First-principles data

Formula	Symmetry	System	Method	Surface energy γ [J/m^2]
Hf2Ni4ZnAl	P-3m1	(10-10) surface, 3.5 Å film	r2SCAN+rVV10	2.91